DFT results

We ran hybrid DFT (HSE06) on neutral interstitial Ag in Mg4La2RhAg [Amm2] (32-atom cell) (remark: doubtful: a label or description may not fit the structure that was computed) and found that its DOS within ~0.4 eV of E_F is 0.467 states/eV per atom. When Pb2Si7Ge [Cm] is calculated with DFT (PBEsol), the DOS within ~0.4 eV of E_F is 0.121 states/eV per atom and the energy of mixing ΔE_mix (reference states: PbSi4 and PbGe4, both in space group Imm2) is -5.600 meV/atom. When S substituting for P (next to 3 B) in InBP2 [R3m] (25% S) is calculated with MS-PBEl, the DOS within ~0.4 eV of E_F is 0.213 states/eV per atom. When a neutral Au vacancy in Ca4PdAu2Ag [R-3m] (32-atom cell) is calculated with r2SCAN+D3(BJ)+SOC, the DOS within ~0.4 eV of E_F is 0.540 states/eV per atom. When Sr3Pd4Sn7 [P-1] is calculated with DFT (r2SCAN), the DOS within ~0.4 eV of E_F is 0.422 states/eV per atom. We ran DFT (PBEsol) on In substituting for Ag in Au2Ag [Fddd] (1 in 8) and found that its DOS within ~0.4 eV of E_F is 0.283 states/eV per atom. We ran DFT (LDA) on ScTiCu4In2 [P4/mmm] and found that its DOS within ~0.4 eV of E_F is 0.361 states/eV per atom. When Cu3Au-type TaIr3 is calculated with MS-B86bl, the DOS within ~0.4 eV of E_F is 0.397 states/eV per atom.